With PET-OMAD-S (machine-learned potential), we obtain for tetragonal SrBe₂PAs in #107 a formation energy from the elements of -0.7 eV/atom.

With DFT (PBEsol), we obtain for Co3Ag2Ni in C2/m a formation energy from the elements of 0.3 eV/atom.

With r2SCAN+rVV10, we obtain for cubic ZrPdCu₄ intermetallic in #216 a formation energy from the elements of -0.3 eV/atom.

With DFT (PBEsol), we obtain for rhombohedral Sn₂Hg₃Se₂Te₃ in #160 a formation energy from the elements of -0.2 eV/atom.

Calculations on tetragonal LaMg₆Al₂ intermetallic in #123 with revTPSS yield a formation energy from the elements of -0.1 eV/atom.

With vdW-DF3-opt2, we obtain for hexagonal ZrAgIn intermetallic in #194 a formation energy from the elements of -0.2 eV/atom.

Calculations on monoclinic TiSeTe in #12 with r2SCAN+rVV10 yield a formation energy from the elements of -1.1 eV/atom.

Calculations on orthorhombic IrSiGe in #31 with DFT (LDA) yield a formation energy from the elements of -0.4 eV/atom.

With MACE-MPA-0 (machine-learned potential), we obtain for monoclinic Ga₂Al₂B₂Sb₃P₃ in #5 a formation energy from the elements of -0.1 eV/atom.

With OFR2, we obtain for SnTaGe2 in Pmc21 a formation energy from the elements of 0.3 eV/atom.

Calculations on Ru5GeSi4 in P4/mmm with DFT (LDA) (remark: doubtful: it includes the strain energy of another functional's geometry) yield a formation energy from the elements of -0.6 eV/atom.

Calculations on cubic ZrAuCuSn intermetallic in #216 with DFT (r2SCAN) yield a formation energy from the elements of -0.2 eV/atom.